Sc2TiO5 (space group Cmc21) | HSE | B (HSE06): 175.1 GPa | shear modulus (HSE06): 74 GPa | HSE06 Young's modulus: 195 GPa
YSc3O6 (space group P21/m) | r²SCAN | formation enthalpy: -3.82 eV atom⁻¹